DFT results

| compound | symmetry | functional | formation enthalpy [eV/atom] |
|---|---|---|---|
| Zr4Mn5Ni3 | Amm2 | r²SCAN | -0.24 |